DFT results

K$_4$ZnAsP in R3m by MACE-MPA-0 (machine-learned potential) → volume 36 Å³/atom
(010) MoRu$_3$Ni$_2$ surface in Amm2, 5.3-Å-thick slab by PBEsol → surface energy 3.2 J/m2
VMoRu in P4/nmm, (100) surface, 7.5 Å film by rev-vdW-DF2 → calculated band gap 0.0 eV
La6SnBi in P4/mmm, neutral La vacancy (next to 4 Bi and 8 La), 32-atom cell by LDA → density of states within about 0.4 eV of the Fermi level 1.179 states/eV per atom